DFT results

Pt2PdGe in Fmmm
functional: r2SCAN+rVV10
density of states within about 0.4 eV of the Fermi level: 0.327 states/eV per atom

CaRhAl5 in P4/mmm
functional: WC
density of states within about 0.4 eV of the Fermi level: 0.352 states/eV per atom

ZrTiNb2I12 in C2/m
functional: r2SCAN+D3(BJ)
remark: doubtful
density of states within about 0.4 eV of the Fermi level: 0.820 states/eV per atom
spin polarisation near the Fermi level: 24.27 %

Mg3Zn8Ga in Cm, neutral Zn vacancy (VZn) (site 2 of 6), periodic cell with 36 atoms
functional: r2SCAN+D3(BJ)-ATM
density of states within about 0.4 eV of the Fermi level: 0.274 states/eV per atom

MnGa6 in Cmcm, neutral Mn vacancy, 28-atom cell
functional: HSE06 hybrid DFT
density of states within about 0.4 eV of the Fermi level: 0.336 states/eV per atom
spin polarisation near the Fermi level: -12.40 %
net spin moment of the cell: 8.73 μB
largest spin moment on one atom: 3.373 μB

Sc2Zr3Co2 in P-1
functional: r2SCAN+rVV10
density of states within about 0.4 eV of the Fermi level: 1.079 states/eV per atom

Ti4VAl2C3 in R-3m, substitutional B on the C site (B_{C}) (next to 3 Ti and 3 V), 1-in-12 replacement
functional: HSE12s
density of states within about 0.4 eV of the Fermi level: 0.276 states/eV per atom

alpha-Ti in P63/mmc, Ga substituting for Ti, 1 in 36
functional: r2SCAN meta-GGA
density of states within about 0.4 eV of the Fermi level: 1.107 states/eV per atom

HfZrCS in P-6m2, neutral C interstitial, 32-atom cell
functional: HSE06 hybrid DFT
density of states within about 0.4 eV of the Fermi level: 0.209 states/eV per atom

W3Rh5 in Amm2, neutral Rh vacancy (site 2 of 3), 32-atom cell
functional: DFT (PBEsol)
density of states within about 0.4 eV of the Fermi level: 0.780 states/eV per atom

La8Ir5Ni in I-4, neutral Ir vacancy (site 1 of 2), 28-atom cell
functional: r2SCAN+rVV10
density of states within about 0.4 eV of the Fermi level: 0.612 states/eV per atom

AlB2-type HfB2 in P6/mmm, Mo substituting for Hf, 1 in 8
functional: r2SCAN meta-GGA
density of states within about 0.4 eV of the Fermi level: 0.156 states/eV per atom